Computed values

harmonic transition-state theory on optB88-vdW//rev-vdW-DF2 run on the reaction SiH2I2* → SiHI2* + H* on Co/Si-terminated CoSi(100) precovered with 3.2 Me-amd per nm², 1.56 nm² cell, Me-amd: N,N'-dimethylacetamidinate (remark: the same calculation in rev-vdW-DF2 missed its lab check on clean surfaces' barriers; the layer rearranges into a lower form than its reference; the layer has a lower arrangement that the search missed; the barrier may be too low, as DFT didn't follow the whole path) finished: lg(k_rev/s⁻¹) at 300 °C, site-normalised, unit coverages = -1.2
r2SCAN+rVV10 run on AlF3/α-AlF3(01-12) with one AlF3 unit added, ligand transfer F* + Al(NMe2)3 → NMe2* + AlF(NMe2)2, which hands NMe2 to the added Al atom (originally bonded to 5 F), periodic surface cell, 1.92 nm² in area (remark: not checked against measurements; the product has a lower form) finished: net reaction energy including product desorption, relative to the separated reactants = -0.01 eV
PBE0-D3(BJ)//ωB97X-D3(BJ) run on the gas-phase abstraction SiCl(CH3)3 + O → SiCl(CH2)(CH3)2 + OH (remark: the same calculation in ωB97M-V missed its lab check on activation energies) finished: activation enthalpy ΔH‡ at 298 K for the triplet pathway from isolated reactants = 1.8 kJ/mol
HSE06 on r2SCAN geometries run on amorphous In-Ga-Zn oxide (In:Ga:Zn = 2:3:1), O atom (bonded to 1 In, 1 Ga and 1 Zn; 3.01 Å from the defect) at an O vacancy with one H 2.5 Å away (charge -1; as H on metal; the missing O was bonded to 2 In, 1 Ga and 1 Zn; the metals nearest to the vacant site are In at 1.6 Å, Ga at 1.7 Å, Zn at 2.3 Å, In at 2.6 Å and In at 3.5 Å) (remark: such values missed their lab check; a learned potential made the glass; metals trap two of the electrons, and in HSE06 such forms are almost never as stable as charge +1) finished: nuclear quadrupole coupling constant C_Q of ¹⁷O = 5.60 MHz
r2SCAN meta-GGA run on ordered Hf0.5Zr0.5O2 in Pc, Mg–Si complex (Mg_Hf–Si_Hf), polar orthorhombic phase, Hf and Zr in alternate (001) planes, charge -2, atom: Si with 4 O at 1.60 to 1.69 Å and 1 Zr at 2.92 Å, part of the defect finished: net Bader charge on Si in the ground state = 3.16 e
PBE0-D3(BJ)/SMD//B3LYP-D4 run on aqueous Ti-O scission with F⁻ as the etching species (Ti(OH)3-OTi(OH)3 cluster for TiO2), pathway with the entering group first bound to the metal, at 1 M etchant with 4 more explicit waters (remark: this method missed its lab check; includes the metal's uptake of water; the metal may hold too few waters; forms with a further bridge, which can be much lower, were left out) finished: ΔG(separated reactants → reactant complex) at 25 °C = -6.3 kJ/mol, Gibbs energy of activation Δ‡G for TS1 measured from the isolated reactants (formation of the Ti-F bond, 25 °C) = 17.9 kJ/mol, ΔG of the intermediate vs. separated reactants (bond intact, new ligand other than H2O on the metal, 25 °C) = -6.4 kJ/mol, Gibbs energy at 25 °C of the second transition state, where the titanium–oxygen bond breaks, referenced to infinitely separated reactants = 35.8 kJ/mol, relative free energy of the product complex (PC) at 25 °C, with the sum of the isolated reactants set to zero = 19.8 kJ/mol
r2SCAN+rVV10 on rescaled r2SCAN geometries run on VSi2 in P6_222, O interstitial, minimum-energy configuration, O uptake from O2 gas (remark: not checked against measurements) finished: solution energy without ZPE correction = 0.09 eV, ΔE_sol (with r2SCAN ZPE correction) = 0.15 eV
HSEsol run on 4H-SiC in P6_3mc, Be–Sc complex (Be_Si–Sc_Si), ground-state configuration in each charge state (remark: not checked against measurements) finished: lowest eigenvalue of the elastic dipole tensor in charge state 0 (positive for lattice expansion) = -3.4 eV, second-largest principal component of the elastic dipole tensor for charge state 0 (positive if the defect expands the lattice) = 11.0 eV, largest eigenvalue of the defect force-dipole tensor at charge 0 (positive when the defect expands the lattice) = 20.1 eV
r2SCAN ΔSCF on r2SCAN+rVV10 geometries run on pristine tungsten (110) substrate, surface W atom (bonded to 10 W, and to 2 Cl of the adsorbate; 0.1 Å above the adsorbate-free surface's top heavy atom) beside reacted InCl3 (split into In (on W) and 3 × Cl (on W)), θ = 0.88 nm⁻² (remark: its lab check passed, but had no case like this; other products may be lower) finished: EB(W 4f7/2) (EF = 0, calibrated to one experimental line) = 31.38 eV, W 4f7/2 binding energy shift relative to the substrate peak = -0.01 eV, W 4f7/2 core-level shift excluding final-state screening, relative to the same line of the substrate = 0.22 eV, final-state contribution to the W 4f7/2 core-level shift relative to the substrate peak = -0.23 eV
r2SCAN meta-GGA run on HfSiO4 in I41/amd, Nb on Si's site (remark: the spin is unsure) finished: no. of unpaired electrons for defect charge +1 = 0.0, no. of unpaired electrons for defect charge 0 = 1, no. of unpaired electrons for defect charge -1 = 2, no. of unpaired electrons for defect charge -4 = 1, no. of unpaired electrons for defect charge -5 = 0.0, m_loc(Nb), q = 0, PAW-sphere projection = 0.67 μ_B
RPBE run on Ta substituting for Co at the coincidence interface of Si-terminated CoSi2(111) with N-terminated WC-type TaN(0001), one solute atom per 0.86 nm², matched at 7:12 surface cells, rotated by 10.9°, TaN strained by -2.2% and -2.2% (remark: the same calculation in r2SCAN missed its lab check; an idealized interface, with no sites tried inside the TaN; may depend strongly on the coverage; a lower structure may exist; the clean interface may be only metastable; the conductor would break within itself first; the fracture surfaces are metastable) finished: effect of solute on work of separation, per solute atom, Rice-Wang (positive = cohesion-enhancing, negative = embrittling), CoSi2-side fracture surface carrying the solute = 2.28 eV
r2SCAN+rVV10 run on OH/H-terminated AlN(10-10) (OH on every top Al, H on every top N) with 4.3 OH nm⁻² exchanged for Br, periodic surface cell, 0.93 nm² in area (remark: from a provisional projection; the starting surface has a lower form) finished: ⟨ICOHP⟩ of Br–Al bonds, added Br bound to 1 Al = -6.59 eV, ⟨ICOBI⟩(Br–Al), added Br, CN_Al = 1 = 0.86
RPBE//r2SCAN+rVV10 run on bulk FeCl2 in C2/m, etch reaction FeCl2(s) + en(g) → FeCl2(en)(g) (en = ethylenediamine) (remark: only r2SCAN+rVV10 has a lab check's verdict) finished: energy of the overall reaction per atom removed = -0.76 eV
r2SCAN meta-GGA run on Ca-doped InAs (F-43m, 2.8×10²⁰ cm⁻³, 1.56% of In sites substituted), periodic supercell, dopant charge state q = 0, undoped r2SCAN+rVV10 cell parameters, site point group -43m (remark: not checked against measurements) finished: average Ca nearest-neighbor distance = 2.779 Å, deviation of the calcium position from the ideal site = 0.00 Å, mean bond distance between the atom to be replaced and its first neighbours in the perfect host crystal = 2.634 Å
r2SCAN + T-matrix and Boltzmann transport run on ZnInGaO4 in R3m, Si interstitial, ordered structure, charge state +4, phonon-carrier scattering neglected, directionally averaged (remark: this method missed its lab check on dopants that give free carriers; the defect's scattering is probably a little low; the real, disordered material conducts heat much less well; rough, as an atom is too loosely held to be harmonic; its structure depends on the supercell's size) finished: lattice thermal conductivity κL (300 K, 1e17 defects/cm³) = 23.9 W/(m·K), κL at 300 K with 1 × 10¹⁸ defects/cm³ = 23.1 W/(m·K), lattice thermal conductivity at 300 K for a defect concentration of 1 × 10¹⁹ cm⁻³ = 19.1 W/(m·K), lattice heat conductivity for 1 × 10²⁰ defects per cubic centimetre at 300 K = 9.80 W/(m·K)
TASK on r2SCAN geometries run on Se-doped GaP (F-43m, 3.9×10²⁰ cm⁻³, 1.56% of P sites substituted), periodic dopants in the neutral charge state, lattice vectors of the r2SCAN-relaxed undoped host, spin-orbit effects omitted (remark: the same calculation in HSE06 missed its lab check; the sampled k-points may miss some valleys) finished: Drude effective mass of the pure host with as many conduction electrons on a homogeneous positive background = 0.359 m_e, unscreened plasma frequency of the undoped host with the same number of electrons in a jellium background = 1.22 eV
binary-encounter-Bethe (BEB) theory on G0W0 levels//ωB97X-D3(BJ) run on gaseous Zr(NH2)4, name: tetraamidozirconium (remark: not checked against measurements) finished: total electron-impact ionization cross section Q_ion(70 eV) = 17.1 Å², total electron-impact ionization cross section Q_ion(100 eV) = 16.7 Å², total electron-impact ionization cross section Q_ion(200 eV) = 13.3 Å², total electron-impact ionization cross section Q_ion(500 eV) = 7.84 Å², total electron-impact ionization cross section Q_ion(1000 eV) = 4.76 Å²
harmonic transition-state theory on RPBE//rev-vdW-DF2 run on SiCl4* dissociating into SiCl3* and Cl* on Ru/Si-terminated RuSi (CsCl type) (110) precovered with 6.2 CO per square nanometre, slab area 0.97 × 10⁻¹⁴ cm² per cell (remark: may be too fast, as any rise to the separated fragments isn't counted; DFT didn't follow the whole path; the reactant is unbound in this method, so this means little) finished: lg(k_fwd/s⁻¹) at 200 °C = -8.6, lg(k_fwd/s⁻¹) at 300 °C = -5.1, lg(k_fwd/s⁻¹) at 400 °C = -2.5
G0W0@ωB97X-D3(BJ)//ωB97X-D3(BJ) run on gaseous SiMe3(dmp), name: (3-dimethylaminopropyl)trimethylsilane (remark: not checked against measurements) finished: IE of occupied level 17, numbered from the top with degenerate levels merged = 20.2 eV, IE of occupied level 18, numbered from the top with degenerate levels merged = 21.9 eV, IE of occupied level 19, numbered from the top with degenerate levels merged = 21.9 eV, IE of occupied level 20, numbered from the top with degenerate levels merged = 22.8 eV, IE of occupied level 21, numbered from the top with degenerate levels merged = 22.9 eV, IE of occupied level 22, numbered from the top with degenerate levels merged = 24.5 eV
HSE06 hybrid DFT run on monoclinic ZrO2 in P2_1/c, Sc–vacancy complex (Sc_Zr–V_O), ground-state configuration in each charge state (remark: its two charges lie on unlike sites or axes; not checked against measurements) finished: (1+/0) charge transition level above the VBM = 4.03 eV, pressure coefficient of the (+1/0) transition level relative to the valence band maximum = -4 meV/GPa, pressure coefficient of EC − ε(+1/0) = 0 meV/GPa
DFT (PBEsol) run on Cu in Fm-3m, ordered substitutional alloy with Cd occupying 1/16 of the Cu sites, Cu15Cd, no net charge, symmetry Im-3m, stretched along [110], other stresses zero finished: true tensile stress σ at ε = 1% = 1.32 GPa, true tensile stress σ at ε = 2.5% = 2.82 GPa, true tensile stress σ at ε = 5% = 4.31 GPa, true tensile stress σ at ε = 6.2% = 4.59 GPa, true tensile stress σ at ε = 6.8% = 4.63 GPa, true tensile stress σ at ε = 7.5% = 4.58 GPa
DD-r2SCAN run on α-quartz SiO2, Sn–vacancy complex (Sn_Si–V_O), ground-state configuration in each charge state (remark: not checked against measurements) finished: lowest eigenvalue of the elastic dipole tensor in charge state 0 (positive for lattice expansion) = -4.8 eV, second-largest principal component of the elastic dipole tensor for charge state 0 (positive if the defect expands the lattice) = 2.8 eV, largest eigenvalue of the defect force-dipole tensor at charge 0 (positive when the defect expands the lattice) = 4.4 eV
r2SCAN+rVV10 run on layered hexagonal (held flat) GaN with Ca on 12.5% of the cation sites and Sn on 12.5% of the cation sites, stress-free, one quasi-random Ga36Ca6Sn6N48 cell finished: effective number of nearest neighbors of N = 3.6, mean bond length of nitrogen atoms = 2.005 Å
r2SCAN meta-GGA run on amorphous Ga2O3, O atom (bonded to 3 Ga; 3.29 Å from the defect) at an O vacancy (charge +2; the missing O was bonded to 3 Ga; nearest metals Ga at 2.0 Å, Ga at 2.2 Å, Ga at 2.6 Å, Ga at 3.1 Å and Ga at 3.4 Å) (remark: such values missed their lab check; a learned potential made the glass) finished: nuclear quadrupole coupling constant C_Q of ¹⁷O = 4.93 MHz, η (EFG) = 0.37
r2SCAN+rVV10 run on slab model of the monoclinic Hf0.5Zr0.5O2 (111) surface (P21/c, free-standing, 6 cation layers), Hf and Zr in alternate planes, bare, 1 Sr on Hf sites and 1 O vacancy per 49 Å² cell, dopants in the outermost cation layer (remark: not checked against measurements) finished: energy of solution of rock-salt SrO with formation of monoclinic HfO2 = -0.733 eV per Sr, change in E_vac(dopant side) − E_vac(far side) due to doping = -0.43 eV
RPA@PBEsol//r2SCAN+rVV10 run on InP(110) + 2.7 Br/nm² (adsorbed on the bare surface), reaction 1/2 Br2(g) → Br(surface), periodic surface cell, 1.47 nm² in area (remark: r2SCAN+rVV10 missed its lab check on metals; a rebuilt layer, which a real surface needn't reach) finished: average reaction energy from zero to this coverage = -1.64 eV
rev-vdW-DF2 run on Nb substituting for one Al atom in the top layer of Al/Co-terminated CoAl(110) finished: vertical position of Nb above the clean surface's outermost atoms = 0.03 Å, Nb offset from the lattice site = 0.03 Å, shortest d(Nb–Co) = 2.46 Å, shortest d(Nb–Al) = 2.88 Å, partial charge on Nb from Bader analysis = 0.84 e, maximum host-atom displacement Δr_max = 0.09 Å
LAK ΔSCF on r2SCAN geometries run on amorphous InGaZnO_x (In/Ga/Zn molar ratio 5/1/3), nearest metal to an H on metal at an O vacancy holding one H (charge -1; with two electrons trapped on metals) (remark: not checked against measurements; a learned potential made the glass; most sites may ionize in a larger cell; most sites are probably less stable than at charge +1) finished: 1σ spread of the In 3d core-level binding-energy shift over 5 sites where that atom is In = 0.23 eV, 1σ spread of the Zn 2p core-level binding-energy shift over 10 sites where that atom is Zn = 0.40 eV
r2SCAN+rVV10 run on a-As2Se3, reaction Se-Se + HF → Se-F + H-Se of one molecule with one Se-Se bond, at one 2.33 Å bond picked as typical, with the attacked Se bonded to 1 Se and 1 As, and the leaving Se to 1 Se and 1 As at an angle of 103° to the bond, with the molecule beside it, before it reacts (remark: a learned potential made the glass) finished: distance d between the Se at the site of attack and the leaving Se = 2.33 Å, Se–F distance (attacked atom to the molecule's F) = 3.48 Å, internuclear distance r from the transferred H to the F of the attacking molecule = 0.97 Å, distance d(Se–H) between the leaving and transferred atoms = 3.28 Å
HSE06 hybrid DFT run on GaN, Cd–In complex (Cd_Ga–In_Ga), charge +1, spin 1, about C1 symmetry, nucleus: N with 3 Ga at 1.93 to 1.95 Å and 1 Cd at 2.20 Å, 3.54 Å from the atom with the most spin finished: site-projected net spin of p character (PAW sphere) = 0.288 electrons
LC-ωPBE-D3(BJ)/SMD//B3LYP-D4 run on aqueous SiF3-NHCH3 + HF2⁻ reaction (Si–N cleavage, SiCN cluster model), 3 extra explicit H2O, [etchant] = 1 M, associative pathway (remark: this method missed its lab check) finished: ΔG(separated reactants → reactant complex) at 25 °C = 30.9 kJ/mol, Gibbs energy change from the separated reactants to the first intermediate (adduct) at 25 °C = -14.6 kJ/mol, G_rel of the 2nd TS (2 H transfers, T = 25 °C, zero at isolated reactants) = -5.4 kJ/mol, ΔG(separated reactants → adduct Int2) at 25 °C = -53.7 kJ/mol, ΔG(isolated reactants → TS3) at 25 °C with the Si-F bond forming in TS3 = -34.0 kJ/mol, Int3 adduct free energy vs. free reactants (25 °C) = -107.8 kJ/mol
rev-vdW-DF2 run on Si3H8 adsorbed on Si-terminated C54-TiSi2(111) precovered with 3.9 (Cp) per nm², slab area 1.82 × 10⁻¹⁴ cm² per cell (remark: this method missed its lab check on clean surfaces; it may split as it lands; an adsorbed state may be short-lived; the layer has a lower arrangement that the search missed; the clean surface's cell may differ in width; it binds differently on the clean surface) finished: ΔΔE_ads vs. clean surface (positive = weaker binding) = 0.35 eV